Compound, Symmetry, System, Functional, Remark, Result
tetragonal Se4SnZn2, "I-4, No. 82", Sb_{Sn} center, r²SCAN+rVV10 with HSE06 band edges, -, emission width at 300 K (hole capture at charge 0) 0.30 eV
cubic Al3O8Pb2Sm, "Pn-3m, No. 224", self-trapped hole polaron, r2SCAN meta-GGA, "The perfect crystal gains by a distortion that a defect or a carrier set off in another calculation, so it is probably unstable at 0 K, and these numbers are for the undistorted form", trapping energy 0.58 eV; level above valence band 1.56 eV; distortion energy 0.98 eV; hopping barrier 0.22 eV
scheelite O4SrW, "I41/a, No. 88", Va_{O} center, r²SCAN with HSE06 band edges, further charges may be stable, zero phonon line (hole capture at charge 0) 3.45 eV; relaxation energy (hole capture at charge 0) 0.95 eV; mean phonon energy (hole capture at charge 0) 43 meV; lower bound on the Huang Rhys factor (hole capture at charge 0) 22.3; classical barrier to nonradiative capture (hole capture at charge 0) 1.64 eV; emission peak if radiative (hole capture at charge 0) 2.50 eV
2H-MoS2, P63/mmc, Pt on Mo's site, HSE06 hybrid DFT, -, emission width at 300 K (electron capture at charge 0) 0.21 eV